Simulation summary

The (1 0 0) surface plane of niobium trisulphide-HP (space group No. 11) (S-terminated, with S, half a layer of S and Nb beneath) was studied in r2SCAN+rVV10, where its work function φ equals 5.7 eV.
V_As in Zn2Si2As3P (space group No. 5) (crystallographic site 4c, frac. coords. [0.25, 0.76, 0.26]) was studied in r2SCAN with HSE06 band edges, where its ε(0/1+) − Ev equals 0.65 eV, its Ec − ε(0/1+) equals 1.14 eV, its ε(1-/0) − Ev equals 0.77 eV, its Ec − ε(1-/0) equals 1.02 eV, its ε(2-/1-) − Ev equals 1.44 eV and its Ec − ε(2-/1-) equals 0.35 eV.
Within r2SCAN with HSE06 band edges, Al_Ge in ordered Ge0.3125Si0.6875 (space group No. 1) (1a site (0.49, 0.43, 0.69), most favorable growth conditions for the defect) is found to have a ΔEf(q = 0) with the Fermi energy at the VBM of 0.85 eV and a ΔEf(q = -1) with the Fermi energy at the VBM of 0.88 eV.
Within r²SCAN, a random alloy of Al4C1.875Si1.125 (space group P1) (remark: The cell didn't keep the structure that is given, since its atoms moved up to 1.7 Å from their sites and it was strained by 4%, so its values are those of a distorted form) is found to have a volume per atom of 14 Å³/atom.
Within r²SCAN, the (1 3 1) surface plane of TmNiSi2 (space group No. 63) (Ni-terminated, with Si beneath) is found to have a work function φ of 4.2 eV.
Within r2SCAN+rVV10, ZnIn2SeS3 (space group No. 10) is found to have a closest Zn–S contact distance of 2.33 Å, a closest Zn–Se contact distance of 2.42 Å and a closest In–S contact distance of 2.45 Å.
Within r2SCAN+rVV10, the (0 1 1) surface plane of C12H16CuN4O4 (space group No. 14) (H-terminated, with 4 H (out of CH4), C (out of CH4) and C2H beneath) is found to have a magnetization integrated within the sphere around each topmost Cu atom of 0.69 μ_B.
Fe_i in cubic scandium(III) oxide was studied in r2SCAN with HSE06 band edges (remark: further charges may be stable), where its zero-phonon energy for electron capture at a centre of charge +3 equals 3.87 eV, its relaxation energy E_rel (electron capture, initial charge +3) equals 0.81 eV, its mean phonon energy of the q → q − 1 electron-capture transition with q = +3 equals 68 meV, its HR factor S, lower limit (e⁻ capture, charge state +3) equals 11.9, its classical electron capture barrier ΔEb (initial charge +3) equals 2.89 eV and its PL band maximum ħω_max for radiative capture of a CBM electron in charge state +3 equals 3.06 eV.